Computed values

Within transition-state theory on RPBE with r2SCAN+rVV10's prefactor, a lone Pd adatom at a square-microfaceted A step on Os(0001) (remark: the same calculation in r2SCAN+rVV10 missed its lab check on barriers) is found to have a terrace site-to-site jump frequency per path at 25 °C of 9.3e+08 s⁻¹, a terrace site-to-site jump frequency per path at 100 °C of 4.4e+09 s⁻¹, a terrace site-to-site jump frequency per path at 250 °C of 2.6e+10 s⁻¹ and a terrace site-to-site jump frequency per path at 400 °C of 6.9e+10 s⁻¹.
Within transition-state theory on r2SCAN+rVV10, a single Ru adatom at an A step (with a square microfacet) of Au(111) (remark: this method missed its lab check on barriers; the adatom is metastable, as it's lower once it enters or rearranges the surface) is found to have a terrace site-to-site jump frequency per path at 25 °C of 2.4e+09 s⁻¹, a terrace site-to-site jump frequency per path at 100 °C of 9.6e+09 s⁻¹, a terrace site-to-site jump frequency per path at 250 °C of 4.6e+10 s⁻¹ and a terrace site-to-site jump frequency per path at 400 °C of 1.1e+11 s⁻¹.